According to PBE, MnPtNi6 in P4/mmm, No. 123 has a volume per atom of 11.8 Å³/atom.

At the optB88-vdW level, WMoS2Se2 in P-6m2 shows a lowest q = 0 optical phonon frequency ν_opt (minus sign if imaginary) of 26.28 cm⁻¹.